Relaxed structures from a DFT study of interstitial Ar in InAlP2 (P-4m2)

They can include metastable forms and reference structures, such as a clean host or a free molecule. Learned potentials proposed many of the starting structures, and made any amorphous part.

A periodic cell (Al12ArIn12P24), relaxed in r2SCAN:
49
Lattice="-4.0164 -8.0328 -5.6938 4.0164 -8.0328 5.6938 -8.0328 4.0164 5.6938" pbc="T T T"
Al -6.06 -6.042 -2.86
Al -2.03 -10.107 -2.766
Al -2.034 -5.964 -2.77
P -5.901 -4.012 -1.629
P -2.052 -12.098 -1.525
P -6.022 -8.04 -1.546
P -2.01 -3.973 -1.526
P -2.037 -8.034 -1.421
In -7.812 -4.008 -0.081
In -0.034 -12.043 -0.005
In -8.007 -8.039 0.021
In 0.009 -8.018 0.031
In -3.989 -4.01 0.047
In 0.003 -4.026 0.003
In -4.051 -8.028 0.067
Ar -10.053 -4.027 1.389
P -0.095 -14.028 1.53
P -0.02 -10.04 1.525
P -4.038 -10.053 1.572
P -7.95 -6.07 1.582
P -4.021 -6.011 1.589
P -0.033 -6.012 1.552
P -0.098 -2.062 1.562
P -7.965 -1.953 1.583
P -4.033 -1.999 1.575
Al -6.048 -10.055 2.849
Al 1.966 -10.058 2.813
Al -2.01 -10.019 2.821
Al 1.966 -6.011 2.815
Al -6.003 -6.044 2.899
Al -2.018 -6.017 2.87
Al -6.01 -1.975 2.893
Al -2.044 -2.034 2.878
P 1.848 -8.037 4.045
P -6.024 -12.054 4.092
P -2.045 -8.034 4.136
P -6.039 -8.057 4.169
P -6.036 -4.007 4.159
P -2.043 -4.027 4.178
P -6.01 0.025 4.175
In 3.794 -8.05 5.561
In -4.03 -8.024 5.711
In -0.068 -8.042 5.71
In -4.049 -4.016 5.723
In -0.038 -4.026 5.723
P -4.049 -6.023 7.259
P -0.035 -6.041 7.252
P -4.044 -2.009 7.262
Al -2.035 -6.022 8.539

A periodic cell (Al12ArIn12P24, charge +2), relaxed in r2SCAN with forces of up to 0.15 eV/Å left:
49
Lattice="-4.0164 -8.0328 -5.6938 4.0164 -8.0328 5.6938 -8.0328 4.0164 5.6938" pbc="T T T"
Ar -4.146 -7.865 -4.359
Al -1.998 -10.102 -2.769
Al -1.973 -5.909 -2.688
Al -6.08 -5.897 -2.637
P -2.042 -8.021 -1.584
P -2.049 -12.114 -1.535
P -5.994 -8.018 -1.514
P -2.047 -3.916 -1.45
P -6.111 -3.923 -1.355
In -0.056 -8.052 -0.003
In -3.985 -8.002 0.03
In -4.009 -12.054 0.053
In -7.96 -8.034 0.08
In -4.035 -4.012 0.105
In -8.017 -3.99 0.298
P -0.113 -10.101 1.5
P -3.966 -10.02 1.541
P -0.079 -6.023 1.496
P -4.011 -6.031 1.611
P -8.014 -6.073 1.675
P -3.997 -2.036 1.665
P -8.024 -1.939 1.715
P -0.013 -2.414 1.768
P -0.017 -13.43 1.94
Al 1.913 -5.971 2.749
Al 1.862 -10.132 2.751
Al -5.922 -9.995 2.831
Al -2.039 -10.035 2.928
Al -5.986 -6.036 2.928
Al -2.016 -6.012 2.903
Al -2.025 -2.082 2.985
Al -5.988 -2.033 2.958
P 1.675 -8.052 3.918
P -5.683 -12.069 4.046
P -5.952 -8.052 4.203
P -1.973 -8.019 4.208
P -6.026 -4.045 4.228
P -5.934 -0.014 4.204
P -2.033 -4.066 4.268
In -8.046 -8.044 5.558
In -8.006 -0.029 5.604
In -3.963 -8.053 5.772
In -0.011 -8.096 5.83
In -4.033 -4.041 5.782
P 0.121 -6.045 7.248
P -3.998 -2.032 7.34
P -3.991 -6.021 7.387
Al -1.831 -6.117 8.525
In -4.018 -4.295 9.859

A periodic cell (Al12ArIn12P24, charge +4), relaxed in r2SCAN with forces of up to 0.14 eV/Å left:
49
Lattice="-4.0164 -8.0328 -5.6938 4.0164 -8.0328 5.6938 -8.0328 4.0164 5.6938" pbc="T T T"
Al -5.911 -6.096 -2.926
Al -2.036 -10.035 -2.813
Al -2.092 -5.852 -2.499
P -5.982 -4.083 -1.652
P -1.999 -12.068 -1.563
P -6.076 -8.057 -1.554
P -1.985 -8.005 -1.549
P -2.219 -3.905 -1.257
In -8.117 -4.787 -0.687
In -0.03 -12.076 0.024
In -4.035 -8.06 -0.033
In -0.04 -8.044 0.043
In -12.028 -4.038 0.017
In -4.242 -4.04 0.172
In -0.191 -3.952 0.234
P -8.163 -6.081 1.429
P -4.005 -10.077 1.493
P 0.02 -10.067 1.531
P 0.158 -14.071 1.562
P -4.05 -6.097 1.565
P 0.014 -6.05 1.554
P -3.929 -1.988 1.57
P 0 -1.94 1.643
Al -6.01 -10.136 2.706
Al -6.124 -6.088 2.66
P -7.741 -0.829 2.659
Al -2.012 -10.098 2.763
Al -1.988 -6.083 2.775
Al 1.961 -6.054 2.887
Al -5.76 -2.04 2.897
Al -1.975 -2.035 2.897
Al 1.893 -10.115 2.967
P -6.223 -12.206 3.881
P -6.238 -8.081 3.93
P -1.915 -8.095 4.049
P -6.176 -4.095 4.017
P 2.043 -8.06 4.14
P -1.97 -4.108 4.114
P -6.279 -0.003 4.22
In -4.097 -7.623 5.02
In -4.081 -3.819 5.356
In 0.038 -8.061 5.67
In 0.025 -4.067 5.691
In -3.984 -0.186 5.761
Ar -4.654 -10.321 6.051
P 0.059 -6.083 7.222
P -4.09 -2.2 7.234
P -4.087 -6.861 7.445
Al -1.998 -6.167 8.39

A periodic cell (Al12ArIn12P24, charge +1, atomic moments summing to 0.5 μB), relaxed in r2SCAN with forces of up to 0.12 eV/Å left:
49
Lattice="-4.0164 -8.0328 -5.6938 4.0164 -8.0328 5.6938 -8.0328 4.0164 5.6938" pbc="T T T"
Ar -5.014 -7.286 -4.72
Al -1.901 -5.989 -2.648
Al -6.085 -5.806 -2.57
P -2.009 -12.139 -1.543
P -2.008 -8.082 -1.538
P -5.969 -7.973 -1.527
P -1.947 -3.951 -1.418
P -6.113 -3.839 -1.318
In -3.994 -12.048 0.041
In -7.974 -8.038 0.02
In -3.987 -8.03 0.052
In -3.999 -3.983 0.088
In -8.111 -3.993 0.193
P -0.087 -10.067 1.508
P -4.016 -10.043 1.585
P -7.988 -6.063 1.612
P 0.007 -6.143 1.606
P -3.988 -6.023 1.59
P 0.072 -2.164 1.579
P -3.974 -1.974 1.614
P -8.025 -1.971 1.67
P 0.085 -13.215 2.227
Al -6.024 -10.05 2.856
Al -2.035 -10.003 2.901
Al -9.981 -6.09 2.878
Al -5.981 -6.044 2.896
Al -1.998 -6.001 2.891
Al -5.977 -2.018 2.899
Al -1.963 -1.985 2.878
P 1.912 -8.195 3.95
P -5.915 -12.103 4.099
P -5.996 -8.07 4.181
P -2.007 -8 4.18
P -5.996 -4.034 4.173
P -1.973 -3.992 4.173
P -5.976 -0.005 4.175
In -8.008 2.996 4.991
In -3.993 -8.063 5.739
In 0.014 -8.066 5.689
In -8.036 -8.04 5.656
In -8.023 -4.057 5.684
In -3.986 -4.037 5.715
In -7.943 -0.179 5.782
P -3.99 -2.023 7.25
P -3.986 -6.045 7.272
P 0.095 -6.032 7.259
Al -6.106 -6.153 8.407
Al -1.9 -6.075 8.484
Al -5.987 -2.075 8.521

A periodic cell (Al12ArIn12P24, charge +3, atomic moments summing to 0.5 μB), relaxed in r2SCAN with forces of up to 0.14 eV/Å left:
49
Lattice="-4.0164 -8.0328 -5.6938 4.0164 -8.0328 5.6938 -8.0328 4.0164 5.6938" pbc="T T T"
Al -5.92 -6.075 -2.932
Al -2.032 -10.046 -2.821
Al -2.067 -5.876 -2.496
P -5.997 -4.06 -1.652
P -1.99 -12.081 -1.573
P -6.079 -8.033 -1.557
P -1.994 -8.025 -1.54
P -2.225 -3.923 -1.251
In -8.124 -4.766 -0.656
In -0.015 -12.062 0.015
In -4.045 -8.05 -0.025
In -0.023 -8.044 0.024
In -12.032 -4.026 0.011
In -4.248 -4.027 0.175
In -0.19 -3.951 0.238
P -8.171 -6.126 1.409
P -4.013 -10.077 1.488
P 0.014 -10.057 1.544
P 0.037 -6.052 1.545
P 0.163 -14.06 1.564
P -4.051 -6.082 1.568
P -3.933 -1.962 1.557
P 0.001 -1.929 1.636
Al -6.028 -10.125 2.701
Al -6.148 -6.076 2.655
P -7.727 -0.912 2.713
Al -2.03 -10.056 2.776
Al -1.961 -6.048 2.775
Al 2.006 -6.071 2.86
Al -5.731 -2.074 2.935
Al -1.981 -2.009 2.889
Al 1.909 -10.133 2.965
P -6.218 -12.197 3.887
P -6.222 -8.062 3.928
P -6.167 -4.1 4.012
P 2.034 -8.07 4.138
P -1.971 -8.049 4.059
P -1.981 -4.061 4.083
P -6.269 -0.015 4.24
In -4.129 -7.327 5.025
In -4.078 -4.195 5.484
In 0.004 -8.038 5.647
In 0.006 -4.056 5.651
In -4.007 -0.254 5.737
Ar -4.587 -10.224 5.983
P 0.048 -6.064 7.212
P -4.072 -2.281 7.181
P -4.078 -6.921 7.495
Al -2.006 -6.174 8.402

A periodic cell (Al12ArIn12P24, charge +3, atomic moments summing to 0.5 μB), relaxed in r2SCAN with forces of up to 0.13 eV/Å left:
49
Lattice="-4.0164 -8.0328 -5.6938 4.0164 -8.0328 5.6938 -8.0328 4.0164 5.6938" pbc="T T T"
Al -6.04 -5.975 -2.858
Al -2.015 -10.149 -2.826
Al -2.118 -6.217 -2.701
P -2.052 -12.178 -1.585
P -6.061 -7.957 -1.561
P -2.061 -8.207 -1.47
P -2.052 -4.136 -1.519
In -4.029 -12.023 -0.008
In -4.083 -8.043 0.004
In -7.991 -4.042 0
In -4.089 -3.925 -0.033
In -11.9 -4.171 0.096
In -0.096 -4.11 0.068
P 0.239 -10.258 1.383
P -3.933 -10.02 1.549
P -4.119 -5.969 1.468
P -4.047 -1.897 1.491
P -0.01 -14.175 1.567
P -8.057 -6.057 1.555
P -0.029 -2.14 1.625
P 0.068 -6.411 1.688
P -8.185 -2.16 1.73
Al -1.77 -10.013 2.533
Al -5.921 -10.142 2.841
Al -6.057 -6.043 2.828
Al -2.23 -5.713 2.788
Al -6.051 -2.004 2.842
Al -2.074 -1.907 2.84
P -1.05 -7.623 3.202
P -2.01 -11.927 4.032
P -5.972 -12.136 4.138
P -6.02 -8.106 4.065
P 2.243 -8.134 4.139
P -5.974 -4.039 4.074
P -2.04 -3.87 4.167
P -6.074 -0.098 4.238
Ar -2.493 -8.949 5.19
In -8.076 -8.269 5.57
In -7.964 -4.212 5.563
In 0.292 -7.873 5.65
In -4.045 -4.039 5.694
In -4.007 -0.028 5.713
In -4.83 -8.08 6.236
P -3.906 -2.043 7.238
P -3.979 -6.023 7.289
P -0.03 -5.987 7.254
Al -5.865 -2.125 8.544
Al -5.956 -6.118 8.601
Al -2 -6.139 8.602

A periodic cell (Al12ArIn12P24, charge +1, atomic moments summing to 0.5 μB), relaxed in r2SCAN with forces of up to 0.20 eV/Å left:
49
Lattice="-4.0164 -8.0328 -5.6938 4.0164 -8.0328 5.6938 -8.0328 4.0164 5.6938" pbc="T T T"
Al -2.064 -10.104 -2.904
Al -6.058 -6.017 -2.94
P -2.161 -12.072 -1.556
P -2.047 -8.094 -1.638
P -6.113 -7.951 -1.611
P -2.032 -4.074 -1.649
P -6.024 -4.153 -1.537
In -0.076 -12.139 -0.077
In -4.087 -8.075 -0.139
In -0.062 -4.116 -0.073
In -8.061 -4.053 -0.035
In -3.975 -4.047 -0.05
In -3.957 -11.834 0.195
P -0.021 -6.214 1.393
P -0.038 -14.137 1.476
P -0.014 -10.132 1.468
P -4.037 -6.101 1.458
P -8.065 -6.041 1.537
P -0.045 -2.101 1.482
P -8.055 -2.045 1.508
P -4.034 -2.045 1.505
P -3.963 -9.869 1.707
Al -2.053 -7.001 2.28
Al -2.04 -1.872 2.746
Al -6.032 -6.106 2.788
Al -10.078 -2.068 2.766
Al -6.043 -2.043 2.791
Al -1.941 -10.261 2.86
Al -6.07 -10.051 2.859
Al 1.862 -6.07 2.891
Ar -1.83 -5.369 4.037
P -5.956 -4.079 4.038
P -6.035 -12.096 4.085
P -6.072 -8.054 4.128
P 1.982 -8.111 4.085
P -6.057 -0.048 4.096
P -1.986 -8.38 4.174
P -2.084 -2.81 4.855
In -7.994 -4.181 5.501
In -4.055 -8.081 5.642
In 0.03 -8.06 5.673
In -4.082 -0.012 5.688
In -4.18 -3.875 5.837
P -4.011 -6.036 7.161
P -0.043 -6.005 7.17
P -4.158 -1.905 7.389
Al -6.034 -6.084 8.449
Al -2.028 -6.066 8.497
In -4.034 -4.097 11.316

A periodic cell (Al12ArIn12P24, charge +1, atomic moments summing to 0.5 μB), relaxed in r2SCAN with forces of up to 0.21 eV/Å left:
49
Lattice="-4.0164 -8.0328 -5.6938 4.0164 -8.0328 5.6938 -8.0328 4.0164 5.6938" pbc="T T T"
Al -6.136 -6.041 -2.884
Al -2.113 -6.008 -2.809
P -6.023 -4.035 -1.594
P -2.016 -12.026 -1.516
P -6.154 -8.007 -1.495
P -2.022 -8.001 -1.509
P -1.986 -4.009 -1.486
In -4.064 -11.985 -0.02
In -4.056 -8.046 -0.03
In -4.045 -4.058 -0.011
In -8.023 -4.011 -0.036
In -0.018 -12.049 0.059
In -8.116 -7.96 0.122
In -0.036 -8.021 0.086
P -4.001 -10.002 1.52
P -4.006 -6.041 1.534
P -4.436 -2.053 1.488
P -8.239 -2.019 1.516
Ar -1.469 -1.816 1.458
P -0.075 -14.102 1.576
P 0 -10.04 1.605
P -7.88 -5.953 1.597
P 0.008 -5.977 1.611
Al -5.991 -9.967 2.785
Al -2.02 -10.036 2.848
Al -2.044 -6.001 2.833
Al -6.309 -2.096 2.822
Al 1.998 -10.043 2.903
Al -5.931 -6.021 2.907
Al 2.009 -6.02 2.911
Al -9.823 -5.992 2.954
Al -2.995 -1.989 3.347
P -5.892 -11.997 3.95
P -5.924 -0.092 4.004
P -2.044 -8.015 4.118
P -6.052 -8.029 4.164
P 2.036 -8.039 4.203
P -6.078 -4.024 4.197
P -2.136 -4.004 4.181
In -7.812 -11.894 5.518
In -7.869 -0.111 5.587
In -4.038 -8.039 5.691
In -0.056 -8.039 5.675
In -4.102 -4.04 5.812
P -6.855 2.016 6.588
P -0.054 -6.014 7.162
P -4.06 -6.066 7.282
P -4.039 -1.982 7.288
Al -2.017 -6.051 8.49

A periodic cell (Al12ArIn12P24), relaxed in r2SCAN:
49
Lattice="-4.0164 -8.0328 -5.6938 4.0164 -8.0328 5.6938 -8.0328 4.0164 5.6938" pbc="T T T"
Al -2.01 -10.032 -2.845
Al -6.134 -6.04 -2.779
Al -2.007 -6.023 -2.802
P -2.046 -12.047 -1.574
P -6.017 -4.003 -1.554
P -1.992 -4 -1.557
P -6.047 -8.052 -1.515
P -2.009 -8.039 -1.542
In -0.076 -11.984 -0.005
In -4.019 -8.023 0.004
In -7.978 -4.063 0.008
In -3.995 -3.995 -0.018
In -0.069 -0.068 -0.007
In -8.022 -8.034 0.054
P -4.017 -10.042 1.538
P -3.992 -5.995 1.519
P -0.002 -6.019 1.542
P -0.02 -10.012 1.557
P -8.034 -6.018 1.572
P -3.967 -2.006 1.553
P 0 -2.031 1.569
P -0.172 -14.063 1.653
P -7.865 -2.001 1.659
Al -6.029 -10.044 2.806
Al -2.024 -10.037 2.842
Al -2.002 -6.011 2.832
Al 1.993 -6.027 2.843
Al -6.001 -5.917 2.789
Al -5.911 -2.006 2.922
Al -1.993 -2.014 2.868
P -6.022 -12.211 4.039
P -6.028 -7.872 4.03
P -1.984 -8.024 4.109
P 1.984 -8.047 4.103
P -2.014 -4.023 4.149
P -5.989 -4 4.176
P -5.986 -0.014 4.182
Ar -6.032 -10.036 5.696
In 0.011 -8.053 5.678
In -3.955 -7.979 5.672
In -8.021 -4.003 5.686
In -3.998 -4.027 5.721
In -0.012 -4.029 5.7
In -8.016 -0.003 5.689
P -0.027 -6.056 7.216
P -4.033 -6.033 7.246
P -4.034 -2.018 7.261
Al -2.018 -6.133 8.486
Al -6.038 -6.035 8.519

A periodic cell (Al12ArIn12P24, charge +2), relaxed in r2SCAN:
49
Lattice="-4.0164 -8.0328 -5.6938 4.0164 -8.0328 5.6938 -8.0328 4.0164 5.6938" pbc="T T T"
Al -6.033 -5.988 -2.873
Al -2.009 -10.131 -2.819
Al -2.112 -6.197 -2.696
P -2.04 -12.159 -1.575
P -6.065 -7.969 -1.569
P -2.055 -8.187 -1.458
P -2.028 -4.115 -1.511
In -4.086 -3.925 -0.052
In -8.016 -8.066 0.029
In -4.087 -8.051 0.005
In -7.966 -4.059 -0.015
In -11.88 -4.162 0.076
In -0.075 -4.096 0.072
P 0.244 -10.243 1.395
P -4.143 -5.964 1.444
P -3.953 -10.029 1.539
P -4.069 -1.894 1.468
P 0.002 -14.178 1.567
P -8.054 -6.056 1.559
P -0.022 -2.123 1.629
P 0.06 -6.403 1.715
P -8.181 -2.173 1.733
Al -1.786 -10.022 2.521
Al -6.06 -6.05 2.834
Al -2.26 -5.732 2.773
Al -6.05 -2.006 2.843
Al -2.089 -1.911 2.821
Al -5.929 -10.151 2.855
P -1.09 -7.637 3.204
P -1.988 -11.95 4.017
P -6.01 -8.109 4.081
P -5.975 -4.042 4.079
P -2.049 -3.881 4.147
P -5.945 -12.137 4.151
P 2.252 -8.113 4.171
P -6.058 -0.095 4.238
Ar -2.563 -8.994 5.13
In -8.067 -8.256 5.59
In 0.258 -7.881 5.607
In -7.957 -4.193 5.583
In -4.041 -4.04 5.701
In -0.019 -4.005 5.681
In -4.83 -8.081 6.272
P -0.023 -6.004 7.237
P -3.916 -2.049 7.247
P -3.969 -6.021 7.297
Al -5.942 -6.081 8.618
Al -1.979 -6.13 8.604
Al -5.867 -2.121 8.57

A periodic cell (Al12ArIn12P24, charge +2), relaxed in r2SCAN with forces of up to 0.16 eV/Å left:
49
Lattice="-4.0164 -8.0328 -5.6938 4.0164 -8.0328 5.6938 -8.0328 4.0164 5.6938" pbc="T T T"
Al -6.073 -6.215 -2.973
Al -2.066 -10.079 -2.875
P -2.018 -4.073 -1.68
P -2.148 -12.065 -1.564
P -2.052 -8.076 -1.602
P -6.037 -4.328 -1.546
P -6.098 -8.358 -1.338
In -3.974 -4.082 -0.102
In -0.091 -12.154 -0.045
In -3.984 -8.028 0.003
In -8.055 -4.026 -0.029
In -3.941 -11.771 0.146
P -0.037 -6.157 1.44
P 0.044 -2.083 1.37
P -4.094 -2.037 1.392
P -0.041 -14.2 1.486
P -0.015 -10.149 1.485
P -4.022 -6.028 1.549
P -8.052 -2.016 1.502
P -8.067 -5.973 1.587
P -3.96 -9.901 1.739
Al -2.04 -6.928 2.35
Al -2.021 -2.027 2.403
Al -6.043 -6.084 2.844
Al -10.07 -2.079 2.766
Al -6.043 -2.035 2.783
Al -1.938 -10.37 2.866
Al -6.058 -10.031 2.884
Al 1.863 -6.07 2.897
P -5.997 -12.084 4.059
P -2.021 -8.433 4.138
P 1.98 -8.112 4.062
P -5.988 -4.037 4.066
P -6.027 -0.034 4.068
P -6.08 -8.048 4.158
Ar -1.96 -5.397 4.362
P -2.075 -2.583 4.582
In -0.002 -8.045 5.595
In -8.015 -4.16 5.563
In -8.073 -0.118 5.565
In -4.055 -8.042 5.657
In -4.187 -3.728 5.796
In -4.182 0.061 5.797
P -3.996 -5.951 7.115
P -0.042 -6.022 7.141
P -4.145 -1.865 7.426
Al -6.013 -6.074 8.423
Al -2.029 -6.049 8.469
In -4.005 -4.075 11.233

A periodic cell (Al12ArIn12P24, charge +3, atomic moments summing to 0.5 μB), relaxed in r2SCAN with forces of up to 0.16 eV/Å left:
49
Lattice="-4.0164 -8.0328 -5.6938 4.0164 -8.0328 5.6938 -8.0328 4.0164 5.6938" pbc="T T T"
P -4.044 -6.357 -4.026
Al -6.06 -6.009 -2.758
P -2.08 -8.106 -1.617
P -2.151 -4.045 -1.637
P -6.036 -3.978 -1.516
P -6.024 -7.98 -1.44
P -1.963 -11.916 -1.277
In -8.039 -4.028 0.032
In 0.081 -12.409 0.136
In -4.062 -11.988 0.15
In -3.985 -8.071 0.069
In -8.029 -8.031 0.078
In -4.054 -4.003 0.05
Ar -0.279 -7.294 1.273
P -3.935 -6.013 1.548
P -8.018 -1.99 1.523
P -0.034 -10.341 1.586
P -8.016 -6.02 1.597
P -4.009 -2.001 1.578
P -4.055 -10.005 1.679
P -0.089 -2.421 1.836
P -0.059 -4.656 2.006
Al 1.972 -10.031 2.815
Al -5.929 -6.074 2.795
Al -9.982 -2.069 2.817
Al -6.034 -2.042 2.811
Al -6.075 -10.042 2.931
Al -2.037 -9.991 2.904
Al -10.02 -6.088 2.863
Al -2.12 -5.689 3.047
Al 2.032 -5.749 3.013
Al -2.148 -1.963 3.053
P 1.875 -7.971 4.071
P -1.973 -7.881 4.109
P -5.976 -4.077 4.092
P -5.915 -0.022 4.084
P -6.042 -12.098 4.181
P -6.039 -8.033 4.196
P -2.168 -3.848 4.464
In -8.012 -5.134 5.048
In -8.051 -0.051 5.253
In 3.925 -8.163 5.58
In -3.976 -7.996 5.675
In -0.039 -8.016 5.745
In -4.2 -3.98 5.913
P -4.04 -6.053 7.304
P 0.013 -6.023 7.287
P -4.098 -1.94 7.369
Al -1.999 -6.013 8.526

A periodic cell (Al12ArIn12P24, charge +2), relaxed in r2SCAN with forces of up to 0.13 eV/Å left:
49
Lattice="-4.0164 -8.0328 -5.6938 4.0164 -8.0328 5.6938 -8.0328 4.0164 5.6938" pbc="T T T"
P -4.04 -6.363 -4.108
Al -2.012 -10.027 -2.825
Al -6.048 -6.019 -2.826
P -2.144 -4.026 -1.717
P -2.064 -8.016 -1.593
P -6.024 -3.983 -1.578
P -6.042 -7.971 -1.482
P -1.917 -11.855 -1.302
In -4.012 -8.059 0.035
In -8.046 -8.02 0.048
In -8.026 -4.033 -0.029
In -4.034 -4.014 -0.017
In -4.04 -11.994 0.085
P -0.005 -10.353 1.531
Ar 0.225 -7.352 1.456
P -3.961 -6.007 1.511
P -8.009 -1.989 1.466
P -3.997 -2.008 1.513
P -4.058 -10.012 1.621
P -8.043 -6.005 1.57
P -0.084 -2.388 1.801
P -0.053 -4.649 1.892
Al -10.009 -2.053 2.742
Al -2.02 -9.998 2.829
Al -5.957 -6.069 2.771
Al -6.018 -2.052 2.752
Al -6.076 -10.057 2.881
Al -2.103 -5.692 2.948
Al 2.043 -5.679 3.007
Al -2.14 -1.956 3.005
P -1.941 -7.886 4.026
P -5.906 -0.027 4.017
P -6.036 -12.112 4.139
P -6.013 -8.05 4.138
P 1.966 -7.958 4.073
P -5.985 -4.073 4.06
P -2.15 -3.858 4.391
In -8.063 -5.028 5.066
In -8.052 -0.2 5.167
In -3.951 -7.994 5.606
In -8.084 3.753 5.609
In -0.006 -8.017 5.673
In -7.914 -8.39 5.783
In -4.173 -3.976 5.845
P -4.018 -6.047 7.242
P 0.027 -6.02 7.219
P -4.104 -1.94 7.325
Al -6.032 -5.988 8.471
Al -1.979 -6.019 8.471

A periodic cell (Al12ArIn12P24, charge +1, atomic moments summing to 0.5 μB), relaxed in r2SCAN with forces of up to 0.15 eV/Å left:
49
Lattice="-4.0164 -8.0328 -5.6938 4.0164 -8.0328 5.6938 -8.0328 4.0164 5.6938" pbc="T T T"
P -3.589 -6.028 -4.102
Al -5.112 -6.035 -2.317
P -1.992 -12.077 -1.508
P -5.905 -8.053 -1.489
P -1.922 -8.041 -1.509
P -5.904 -4.009 -1.481
P -1.912 -4.007 -1.502
In -7.981 -8.002 0.01
In -7.984 -4.057 0.006
In -11.965 -4.022 0.037
In -3.903 -8.119 0.088
In -3.895 -3.933 0.09
Ar -2.592 -13.998 1.48
P -4.053 -10.195 1.501
P -4.027 -6.026 1.504
P -7.844 -2.008 1.505
P -3.956 -1.85 1.498
P -0.011 -10.054 1.565
P -7.998 -6.029 1.572
P 0.04 -6.025 1.573
P 0.096 -1.999 1.577
Al -2.042 -10.16 2.744
Al -1.955 -1.902 2.738
Al -6.034 -10.068 2.824
Al -5.997 -6.025 2.847
Al -2.027 -6.031 2.761
Al -5.91 -1.991 2.84
Al 1.937 -10.032 2.912
Al -9.969 -6.036 2.9
Al -9.717 -2.007 2.917
P -2.178 -8.124 3.91
P -2.182 -3.929 3.899
P -5.982 -12.067 4.127
P -6.033 -8.054 4.102
P -6.012 -4.006 4.11
P -5.96 0.011 4.134
P 2.028 -8.004 4.198
In -0.201 -8.117 5.421
In -0.208 -3.918 5.398
In -7.973 -8.037 5.725
In -4.033 -8.036 5.663
In -7.96 -4.02 5.729
In -4.025 -4.012 5.668
In -7.935 0.008 5.735
P -1.211 -6.019 6.481
P -4.199 -6.023 7.218
P -4.004 -2.009 7.218
Al -5.988 -2.012 8.548
Al -2.234 -6.033 8.561

A periodic cell (Al12ArIn12P24, charge +1, atomic moments summing to 0.5 μB), relaxed in r2SCAN with forces of up to 0.18 eV/Å left:
49
Lattice="-4.0164 -8.0328 -5.6938 4.0164 -8.0328 5.6938 -8.0328 4.0164 5.6938" pbc="T T T"
Al -2.36 -10.046 -2.896
Al -2.075 -6.062 -2.856
Al -6.032 -6.032 -2.842
P -1.984 -12.011 -1.581
P -2.017 -8.074 -1.575
P -2.073 -4.048 -1.58
P -6.042 -8.01 -1.505
P -6.043 -4.048 -1.515
In -8.212 -3.939 -0.237
In -3.954 -12.039 0.032
In -3.994 -8.054 0.036
In -4.026 -4.011 0.037
In -0.068 -4.028 -0.03
P -9.31 -6.024 0.704
P -0.037 -14.063 1.522
P 0.079 -6.024 1.522
P -0.305 -2.008 1.507
P -3.967 -10.034 1.583
P -0.014 -10.044 1.577
P -3.792 -6.027 1.583
P -8.082 -2.199 1.583
P -4.102 -2.015 1.567
Ar -7.185 -5.981 2.288
Al -5.98 -9.916 2.81
Al -6.078 -2.138 2.821
Al -1.986 -10.048 2.905
Al 1.986 -10.048 2.861
Al -1.834 -6.02 2.897
Al -2.166 -2.006 2.913
Al -5.13 -6.027 3.483
P -6.19 -11.953 3.956
P -6.196 -0.092 3.972
P 1.975 -8.017 4.107
P -1.975 -8.035 4.191
P -1.972 -4.008 4.202
P -5.855 -8.086 4.33
P -5.849 -3.966 4.344
In -4.192 -0.074 5.476
In -8.011 -8.002 5.702
In 0.031 -8.027 5.728
In 3.965 -8.025 5.662
In -8.021 -4.056 5.701
In -3.871 -8.149 5.887
In -3.862 -3.914 5.902
P -4.036 -6.035 7.271
P -0.004 -6.021 7.271
P -3.975 -1.82 7.276
Al -2.04 -6.026 8.524
Al -5.992 -1.981 8.538

A periodic cell (Al24ArIn24P48, charge +1, atomic moments summing to 0.5 μB), relaxed in r2SCAN:
97
Lattice="0 8.0328 11.3876 8.0328 -12.0491 0 8.0328 12.0491 0" pbc="T T T"
In 8.004 -8.014 0.044
In 12.089 4.042 0.05
P 8.031 -10.053 1.54
P 4.007 1.945 1.516
P 8.044 1.941 1.514
P 12.055 2.001 1.541
P 8.062 5.924 1.465
P 3.999 5.955 1.499
P 8.038 -6.008 1.577
P 4.011 -2.03 1.554
P 8.041 -2.035 1.551
P 12.062 -2.019 1.565
P 12.045 6.049 1.582
P 8.021 10.021 1.565
Al 6.025 5.144 2.319
Al 6.025 -2.091 2.836
Al 6.022 1.718 2.779
Al 2.003 1.969 2.83
Al 10.045 1.971 2.829
Al 14.058 2.123 2.833
Al 6.026 10.292 2.837
Al 10.047 -6.067 2.869
Al 6.025 -5.997 2.865
Al 10.045 -2.02 2.851
Al 10.025 5.981 2.864
Al 10.034 10.026 2.854
P 10.083 -4.032 4.141
P 2.005 -0.019 4.149
P 10.051 -0.018 4.147
P 6.028 3.621 4.103
P 2 3.975 4.131
P 10.051 3.977 4.131
P 9.987 8.016 4.149
P 6.027 -4.037 4.167
P 6.029 -0.157 4.17
P 14.062 0.201 4.177
P 14.061 4.076 4.154
Ar 6.182 6.615 4.178
P 6.025 9.208 4.885
In 8.034 -8.021 5.699
In 8.05 -4.019 5.689
In 4.011 -0.01 5.701
In 8.047 -0.006 5.699
In 12.044 0.036 5.719
In 4.011 3.982 5.654
In 8.047 3.979 5.662
In 12.054 4.023 5.697
In 12.034 8.025 5.683
In 8.047 12.101 5.719
In 3.89 8.204 5.869
In 8.186 8.251 5.92
P 8.042 -6.02 7.24
P 8.024 -2.013 7.244
P 4.026 2.011 7.24
P 8.03 2.008 7.247
P 4.038 6.028 7.188
P 8.026 6.039 7.191
P 12.044 6.027 7.237
P 12.068 10.028 7.239
P 12.046 2.036 7.264
P 8.041 14.094 7.27
P 3.942 10.175 7.407
P 8.113 10.218 7.439
Al 6.026 -2.009 8.546
Al 6.024 2.008 8.548
Al 10.035 2.033 8.546
Al 2.018 6.017 8.521
Al 6.03 6.021 8.517
Al 10.037 6.014 8.524
Al 14.057 6.041 8.527
Al 6.024 14.064 8.545
Al 10.056 14.082 8.542
Al 9.96 -1.975 8.614
Al 6.017 10.064 8.595
Al 10.137 10.075 8.616
P 6.029 0.003 9.845
P 2.008 4.026 9.846
P 6.028 4.02 9.828
P 14.061 4.029 9.819
P 1.997 8.019 9.823
P 6.029 8.015 9.821
P 10.06 8.016 9.823
P 14.061 8.031 9.837
P 10.141 12.084 9.846
P 9.963 0.037 9.853
P 10.05 4.025 9.851
P 6.025 12.067 9.866
In 8.112 11.947 11.293
In 3.951 11.971 11.318
In 4.019 4.012 11.383
In 8.035 4.006 11.383
In 12.084 4.016 11.382
In 4.006 7.978 11.353
In 8.051 7.973 11.354
In 12.056 8.015 11.385
In 8.006 16.055 11.38
In 8.033 20.058 11.385
